amorphous InGaO_x (In/Ga = 1/5), O atom (bonded to 3 Ga at 1.81 to 2.13 Å), undefected host, quenched structure no. 5; LAK on r²SCAN geometries (remark: such values missed their lab check; a learned potential made the glass); quadrupole coupling C_Q of ¹⁷O 2.47 MHz
amorphous InGaO_x (In/Ga = 2/1), In atom (bonded to 6 O; 3.85 Å from the defect) at an O vacancy (charge +2; the missing O was bonded to 4 In; nearest metals In at 2.3 Å, In at 2.4 Å, In at 2.5 Å, In at 2.8 Å and In at 3.0 Å); LAK on r²SCAN geometries (remark: such values missed their lab check, which had only other elements; a learned potential made the glass; the sign means little, as η is near 1); quadrupole coupling C_Q of ¹¹⁵In -258 MHz
wurtzite GaN (P63mc), Li on Ga's site next to Sn on Ga's site, charge -1, Cs symmetry, local vibrational mode: the 8th highest of 9, in a phonon gap; DFT (r2SCAN); share of the mode's kinetic energy (on the defect's Li) 0.28; share of the mode's kinetic energy (on an N 2.00 Å from the defect's Li, the higher in share of 2 such) 0.20; share of the mode's kinetic energy (on an N 2.00 Å from the defect's Li, the lower in share of 2 such) 0.17; share of the mode's kinetic energy (on a nearby Ga) 0.06; angle of the motion from the c axis (for the defect's Li) 86 degrees
the reaction Al(N(CH3)2)* + H* → Al* + HN(CH3)2* on Al-terminated D023-ZrAl3(110); rev-vdW-DF2 (remark: this method puts whole depositions too far uphill); reaction energy (each species adsorbed separately) 0.08 eV
O_i defect in amorphous In-Zn oxide, cation ratio In:Zn = 1:3, average over sites; HISS (remark: a learned potential made the glass; not checked against measurements; it may sooner change its charge at some sites; a lower hop is often missed); lowest single-hop barrier (charge -2, the spare oxide ion moves on) 0.71 eV
amorphous InZnO_x (In/Zn = 1/1), Zn atom (bonded to 4 O; 2.66 Å from the defect) at an O vacancy holding one H (charge +1; as H on metal; the missing O was bonded to 3 In; nearest metals In at 1.9 Å, In at 2.3 Å, In at 2.6 Å, Zn at 3.3 Å and Zn at 3.3 Å); HSE06 on r²SCAN geometries (remark: such values missed their lab check; a learned potential made the glass; includes a lasting rearrangement of the glass); quadrupole coupling C_Q of ⁶⁷Zn 22.2 MHz
monoclinic HfO₂(1̄11), initially bare, with O replaced by 2 Br at 0.8 per nm², recoil ejection of HfBr2 from the surface, HfBr₂ kicked as a unit along the outward surface normal, shared ligands included, bound by 5 Hf-O and 3 Br-Hf bonds, Hf 1.98 Å below the topmost atom, 1.31 nm² supercell, T = 0 K; r²SCAN molecular dynamics (remark: not checked against measurements; may be off, as the trajectory didn't conserve energy well; a weaker kick sends it skimming sideways, and might free it in the end; the threshold for a recoil of one of its atoms alone could be quite different); threshold recoil energy (at which the Hf leaves as HfBr2O) 17.4 eV
amorphous In-Ga-Zn-O (In:Ga:Zn = 1:3:2), O atom (of those within 4 Å) whose 1s level changes most at an O vacancy (charge +2); LAK on r²SCAN geometries (remark: such values missed their lab check; a learned potential made the glass; some sites include a lasting rearrangement of the glass); size of the quadrupole coupling C_Q of ¹⁷O (mean over the 5 sites where it's bonded to 1 In and 2 Ga) 5.54 MHz; size of the quadrupole coupling C_Q of ¹⁷O (mean over the 6 sites where it's bonded to 1 In, 2 Ga and 1 Zn) 2.55 MHz; size of the quadrupole coupling C_Q of ¹⁷O (mean over the 3 sites where it's bonded to 1 In, 1 Ga and 1 Zn) 5.17 MHz; size of the quadrupole coupling C_Q of ¹⁷O (mean over the 3 sites where it's bonded to 1 In, 1 Ga and 2 Zn) 2.91 MHz
bare rutile SnO2(110), ordered monolayer of the thiol C10H5F17S (R-SH → RS* + H*, R = 1H,1H,2H,2H-perfluorodecyl, H* on a surface anion), 3.11 molecules per nm², 2 per cell; optB88-vdW on rev-vdW-DF2 geometries (remark: this kind of calculation missed its lab check; sensitive to the slab's thickness; such changes were mostly too negative); change in work function on coating (the step in the vacuum level, with no band bending) -0.22 eV
CF₂ on GaAs(100)-(2×2) terminated by As-S dimers, molecular adsorption, coverage 0.78 nm⁻²; r²SCAN+rVV10 (remark: at best metastable, as a reacted form is lower in r2SCAN+rVV10; a bond of the surface opens); net Bader charge on the adsorbate -0.74 e; vacuum level shift on adsorption 0.13 eV
single Cl adatom on clean MgO(100); transition-state theory on PBEsol with r²SCAN+rVV10's prefactor (remark: the same calculation in r2SCAN+rVV10 missed its lab check on barriers); rate per path of hopping in the easiest direction (25 °C) 2.2e+08 s⁻¹; rate per path of hopping in the easiest direction (100 °C) 1.3e+09 s⁻¹; rate per path of hopping in the easiest direction (250 °C) 9.4e+09 s⁻¹; rate per path of hopping in the easiest direction (400 °C) 2.9e+10 s⁻¹
reaction Al(N(CH3)2)2(Me-amd)* → Al(N(CH3)2)(Me-amd)* + N(CH3)2* on Al/Cu-terminated θ-CuAl2(101), Me-amd: N,N'-dimethylacetamidinate; harmonic transition-state theory on RPBE//rev-vdW-DF2; log10 of the forward rate constant in s⁻¹ (200 °C) 12.1; log10 of the forward rate constant in s⁻¹ (300 °C) 12.8; log10 of the forward rate constant in s⁻¹ (400 °C) 13.1; log10 of the backward rate constant in s⁻¹ (300 °C, per site at unit coverages) 2.7; log10 of the reaction probability per collision from the gas (300 °C) -9.6
amorphous GeSe, reaction Ge-Ge + HCl → Ge-Cl + H-Ge of one molecule with one Ge-Ge bond, at one 2.6 Å bond picked for a low transition state, with the attacked Ge bonded to 3 Se and 1 Ge, and the leaving Ge to 2 Se and 1 Ge at angles of 92° and 93° to the bond; transition-state theory on r²SCAN+rVV10 (remark: not checked against measurements; a learned potential made the glass; the highest of 2 saddles; the attacked bond doesn't fully break; no tunnelling or back reaction); log10 of the prefactor in s⁻¹ (including the zero-point term, 25 °C) 13.4; log10 of the rate constant in s⁻¹ (once the molecule is beside the bond, 400 °C) 8.1; log10 of the rate per bond in s⁻¹ (in equilibrium with the gas at 1 bar, 400 °C) 0.1; log10 of the prefactor in s⁻¹ (including the zero-point term, 400 °C) 13.1; log10 of the rate constant in s⁻¹ (once the molecule is beside the bond, 900 °C) 10.2; log10 of the rate per bond in s⁻¹ (in equilibrium with the gas at 1 bar, 900 °C) 2.5
InAs (F-43m) with Ca on 1.56% of the In sites (2.8×10²⁰ cm⁻³), periodic array of neutral dopants, at the undoped r2SCAN+rVV10 lattice, no spin-orbit coupling; LAK on r²SCAN geometries (remark: not checked against measurements); Fermi level below the valence band edge 0.101 eV; Fermi level below the conduction band edge 0.728 eV
F ingress at the Sc-terminated (010) face of ScSi, a, b, c with c < a < b, 10.3 atoms of F per nm² adsorbed (6 per cell), weakest-bound atom's move from its most favourable surface site to its most favourable site at most 2.15 Å below the surface, the others remaining on the surface; rev-vdW-DF2 (remark: not checked against measurements; rough, as the saddle is mainly a motion of other atoms; the saddle leads to a state with another adatom moved); zero-point correction to the barrier -0.01 eV; rate prefactor (300 °C) 5e+12 s⁻¹
Zr adatom on a free-standing GaS monolayer containing a single top-layer S vacancy; RPBE on r²SCAN+rVV10 geometries (remark: the same calculation in r2SCAN+rVV10 missed its lab check; a lower state that displaces an atom of the sheet isn't counted); binding energy (at its deepest site, against the free atom, positive if bound) 4.42 eV; energy relative to an adatom on the pristine sheet (at its deepest site) -1.48 eV
alpha-Al₂O₃, lanthanum dopant on an aluminum site complexed with an oxygen vacancy, most stable configuration of each charge state; DFT (r2SCAN) (remark: not checked against measurements); transition level above valence band (+1/0) 4.01 eV; pressure coefficient of the transition level's height above the valence band (+1/0) 2 meV/GPa; pressure coefficient of the transition level's depth below the conduction band (+1/0) 47 meV/GPa
pristine CoSi₂(111) terminated by a complete Si–Co–Si triple layer, W atom (in Cl2OW; bonded to O and 2 Cl, and to 3 Si and 3 Co of the surface) of reacted WOCl4 (split into Cl2OW (on Co and Si), Cl (on Si) and Cl (on Co and Si)), adsorbate coverage of 0.91 per nm²; PBEsol ΔSCF on r²SCAN+rVV10 geometries (remark: not checked against measurements; other products may be lower; less sure for a transition metal in a compound); core-level W 4f7/2 binding-energy shift (relative to W bonded to O and 4 Cl in gaseous WOCl4, after adding the adsorbate-free surface's work function) -5.35 eV
tetragonal ordered In₀.₅Al₀.₅P (P4̄m2), hafnium dopant on an aluminum site; hybrid DFT (HSE06) (remark: spin-orbit coupling matters here, and is left out; less sure for a partly filled d or f shell; this method missed its lab check); transition level above valence band (+1/0) 1.74 eV; transition level below conduction band (+1/0) 0.52 eV
orthorhombic Al-Re compound Al₆Re (Cmcm), stoichiometric composition; r²SCAN + transition-state theory with r²SCAN vibrations (remark: this method missed its lab check on diffusion in compounds; a lower path may exist); Arrhenius activation energy at 300 °C of the net-transport (not tracer) diffusivity of Al (along b) 1.95 eV; log10 of the net-transport (not tracer) diffusivity of Al in cm²/s at 100 °C (along b) -28.1; log10 of the net-transport (not tracer) diffusivity of Al in cm²/s at 300 °C (along b) -18.9; log10 of the net-transport (not tracer) diffusivity of Al in cm²/s at 400 °C (along b) -16.3; prefactor of the net-transport (not tracer) diffusivity of Al (along b) 0.02 cm²/s; activation volume of the net-transport (not tracer) diffusivity of Al (along b) 0.65 atomic volumes
reaction Ni(CH3NC(CH3)NCH2)(Me-amd)* → Ni(Me-amd)* + CH3NC(CH3)NCH2* on Al-terminated Ni2Al3(10-11), Me-amd: N,N'-dimethylacetamidinate; harmonic transition-state theory on optB88-vdW//rev-vdW-DF2 (remark: the same calculation in rev-vdW-DF2 missed its lab check on barriers); log10 of the forward rate constant in s⁻¹ (200 °C) 4.4; log10 of the forward rate constant in s⁻¹ (300 °C) 6.1; log10 of the forward rate constant in s⁻¹ (400 °C) 7.3; log10 of the backward rate constant in s⁻¹ (300 °C, per site at unit coverages) -0.2
monoclinic ZrO₂ (P2₁/c), cobalt dopant on a zirconium site, charge -2, spin 3/2, about C1 symmetry, nucleus: O with 3 Zr at 2.10 to 2.22 Å and 1 Co at 2.25 Å, 2.25 Å from the atom with the most spin; hybrid DFT (HSE06); principal ¹⁷O hyperfine value (smallest in size) -6.37 MHz; principal ¹⁷O hyperfine value (middle in size) -6.55 MHz; principal ¹⁷O hyperfine value (largest in size) -13.3 MHz; core-polarization part of the isotropic ¹⁷O hyperfine coupling 1.20 MHz
aqueous-phase scission of the aluminum–phosphorus bond in Al(OH)₂(H₂O)-PH₂ (a molecular model for AlP) by HF, 3 added explicit waters, c(etchant) = 1 mol/L, via initial addition of the new group to the metal; B3LYP-D4/C-PCM (remark: this method missed its lab check; the metal has fewer neighbors than in many solids, so may react far more easily than its film; the metal may hold too few waters; ωB97M-V's barriers on metals are below measured ones); Gibbs energy rise at 25 °C (between the two points that set ωB97M-V's barrier) 33.2 kJ/mol
α-cristobalite SiO2(101) with 4.9 single silanols per nm², Cl atom (in Cl2HOV; bonded to V; one of 2 alike) of the adsorbed product of the step O-VCl3* + H2O → O-VCl2(OH)* + HCl (earlier: VCl4 binds at O-H and loses Cl as HCl), coverage 0.61 per nm²; r²SCAN+rVV10 (remark: the product may have lower forms); bond length Cl-V 2.16 Å; height above the adsorbate-free surface's top heavy atom 2.3 Å